Simulation summary

We ran LAK on r²SCAN geometries on an O atom (bonded to 1 In and 1 Ga; 3.28 Å from the defect) at an O vacancy (charge 0; the missing O was bonded to 1 In, 1 Ga and 2 Zn; nearest metals Ga at 1.7 Å, Zn at 1.7 Å, In at 2.6 Å, Zn at 2.8 Å and Ga at 3.7 Å) in a-InGaZnO4 cooled at a rate of 3 × 10¹² K/s (remark: such values missed their lab check; a learned potential made the glass) and found that its nuclear quadrupole coupling constant C_Q of ¹⁷O is 4.72 MHz.
We ran r2SCAN on an O atom (neighbours Ga at 1.82 Å (which has 4 O), Zn at 1.96 Å (5 O), Ga at 2.01 Å (5 O), Zn at 2.28 Å (4 O); 3.37 Å from the defect) at interstitial H (charge -1; as H on metal; nearest metals In at 1.8 Å, Zn at 2.2 Å, Zn at 2.9 Å, Zn at 2.9 Å and Ga at 3.1 Å) in amorphous indium gallium zinc oxide with an atomic ratio of In:Ga:Zn = 1:3:2 (remark: such values missed their lab check; a learned potential made the glass; usually not the lowest form at this charge; includes a lasting rearrangement of the glass) and found that its nuclear quadrupole coupling constant C_Q of ¹⁷O is 3.89 MHz and its ηQ is 0.62.
We ran r2SCAN on an O atom (bonded to 4 In at 2.15 to 2.24 Å) (the higher in coupling of 2 such) in In2O3 with an amorphous structure (pristine, quenched model 3) (remark: such values missed their lab check; a learned potential made the glass) and found that its nuclear quadrupole coupling constant C_Q of ¹⁷O is -2.14 MHz and its ηQ is 0.55.
We ran r2SCAN on an O atom (bonded to 1 In and 2 Ga at 1.83 to 2.26 Å) in amorphous indium gallium zinc oxide with an atomic ratio of In:Ga:Zn = 2:2:1 (pristine, quenched model 2) (remark: such values missed their lab check; a learned potential made the glass) and found that its nuclear quadrupole coupling constant C_Q of ¹⁷O is 5.87 MHz and its ηQ is 0.61.